DFT results

We ran RPBE on zinc-blende AlAs (space group F-43m) (+1.6% biaxial strain in the (110) plane, other dimensions held) and found that its hole mass (harmonic mean over directions) is 0.204 m_e, its energy relative to the unstrained cell is 6.306 meV/atom and its mean in-plane stress, positive in tension is 2.345 GPa.